First-principles data

Formula & Space group & System & Functional & Result & measured \\
\hline
Ti2ZnAl(203) & P4/mmm & - & DFT-r2SCAN & surface energy γ 1.88 J/m² & - \\
CaMn3Ti4O12 & Im-3 & - & DFT-r2SCAN & calculated smallest direct band-gap energy Eg,dir 0.71 eV & - \\
CuHfF6 & C2/m & - & r2SCAN+U & density 4.75 g/cc; energy relative to competing phases 37 meV/atom & - \\
HfCu & P4/nmm & - & optB86b-vdW & V/N 16.6 Å³ per atom & - \\
LiNbO3-type ZnSnO3 & R3c & - & AFQMC on cohesion (against r2SCAN) & change in cohesive energy on going from DFT to auxiliary-field QMC 0.03 eV atom⁻¹ & - \\
CuAlW2O8 & C2/c & NSP calculation & DFT-r2SCAN & E_form -2.29 eV atom⁻¹ & - \\
BaRh2Si9 & C2/c & - & DFT-r2SCAN & rigidity modulus 79 GPa; E 194 GPa & - \\
PrTiN2 & R-3m & (10-14) surface & DFT-r2SCAN & work function Φ 1.93 eV & - \\
MnFeSiO4 & Pnma & - & r2SCAN+U+rVV10 & density 4.31 g/cc; energy relative to competing phases 7 meV/atom & density 4.249 g/cm³ (olivine, 298 K, X-ray diffraction) \\
Sc4Zr3O12 (scandium zirconate) & P-1 & (1-20) surface plane & DFT-r2SCAN & surface energy γ 1.16 J/m² & - \\
olivine lithium magnesium orthophosphate & - & - & diffusion Monte Carlo on cohesion (with LDA's fixed nodes, against r2SCAN) & DMC correction to E_coh -0.07 eV atom⁻¹ & - \\
FeTiTaO6 & P42nm & - & r2SCAN+U & E_form -2.81 eV atom⁻¹ & - \\